Computed values

We ran rev-vdW-DF2 on the reaction Mo(C6H6)2* → Mo(cyclo[CCHCHCHCHCH])(C6H6)* + H* on Mo(110) precovered with 11.4 H per nm² (1.75 nm² cell) (remark: this method missed its lab check on clean surfaces' barriers; the barrier may be too high, as the path starts above the reactants' lowest state) and found that its reaction barrier measured from the adsorbed reactant is 0.76 eV and its ΔETS relative to the clean surface (gas-phase reference for both) is 0.44 eV.
We ran rev-vdW-DF2 on the reaction Ru(C2H5)Cp(CO)2* → RuCp(CO)2* + C2H5* on Ru(0001) precovered with 10.1 H per nm² (1.59 nm² cell) (remark: this method missed its lab check on clean surfaces' barriers; the search may have missed a lower arrangement of the layer) and found that its reaction barrier measured from the adsorbed reactant is 0.53 eV, its apparent activation barrier, referenced to the gas-phase reactant is -1.93 eV and its ΔETS relative to the clean surface (gas-phase reference for both) is 0.45 eV.
When the surface reaction cyclo[C(CH2CH3)CH2CH2CH2CH2]* → cyclo[C(CH2CH3)CH2CH2CH2CH]* + H* over the Si-terminated (111) plane of NiSi2 is calculated with r2SCAN+rVV10//rev-vdW-DF2 (remark: the same calculation in rev-vdW-DF2 missed its lab check), the reaction barrier measured from the adsorbed reactant is 1.56 eV.
We ran rev-vdW-DF2 on surface decomposition of AlH2Br* to AlHBr* + H* on the Al termination of Al3Ti(110) (remark: this method missed its lab check) and found that its reaction barrier measured from the adsorbed reactant is 0.41 eV and its apparent activation barrier, referenced to the gas-phase reactant is -1.55 eV.
When the reaction IrO(CH2CHCH2)* → IrO* + CH2CHCH2* on Ir(211) is calculated with optB88-vdW//rev-vdW-DF2 (remark: the same calculation in rev-vdW-DF2 missed its lab check), the reaction barrier measured from the adsorbed reactant is 0.28 eV.
We ran RPBE//rev-vdW-DF2 on Al–N(CH3)2 bond scission in Al(N(CH3)2)(Me-amd)* yielding Al(Me-amd)* + N(CH3)2* on CoAl(110) with Al/Co termination (Me-amd: N,N'-dimethylacetamidinate) and found that its reaction barrier measured from the adsorbed reactant is 0.83 eV.
We ran optB88-vdW//rev-vdW-DF2 on surface decomposition of Hf(NH)* to Hf* + NH* on the mixed Hf/N termination of HfN(100) (remark: the same calculation in rev-vdW-DF2 missed its lab check; the program warned about an electronic state) and found that its reaction barrier measured from the adsorbed reactant is 2.28 eV.
When *CH3CCH → *CH2CCH + *H on theta-CuAl2(001) (Al-terminated) is calculated with RPBE//rev-vdW-DF2, the reaction barrier measured from the adsorbed reactant is 1.25 eV and the apparent activation barrier, referenced to the gas-phase reactant is -0.33 eV.
We ran RPBE//rev-vdW-DF2 on C2H2* → CHC* + H* on the Si-terminated tetragonal MoSi2(112) surface and found that its reaction barrier measured from the adsorbed reactant is 0.98 eV and its apparent activation barrier, referenced to the gas-phase reactant is -0.66 eV.
When Al(N(CH3)2)F2* → Al(N(CH3)2)F* + F* on the Al-terminated Al3Ta(110) surface is calculated with RPBE//rev-vdW-DF2 (remark: the top lies below the separated reactants or products), the reaction barrier measured from the adsorbed reactant is 0.67 eV and the apparent activation barrier, referenced to the gas-phase reactant is -1.08 eV.
When the reaction Ni(CH2CHCH2)(Cp)* → Ni(CH2CHCH2)* + (Cp)* on Al/Ni-terminated NiAl(110) precovered with 12.8 Al per nm² (0.94 nm² cell) is calculated with rev-vdW-DF2 (remark: this method missed its lab check on clean surfaces' barriers; DFT didn't follow the whole path), the reaction barrier measured from the adsorbed reactant is 0.52 eV and the apparent activation barrier, referenced to the gas-phase reactant is -0.25 eV.
We ran rev-vdW-DF2 on the cleavage of adsorbed Ti(CH3)Cl into adsorbed Ti(CH3) and one Cl adatom on the Si-terminated (021) face of TiSi2 in the C49 structure (lattice constants ordered a < c < b) (remark: this method missed its lab check) and found that its reaction barrier measured from the adsorbed reactant is 0.86 eV.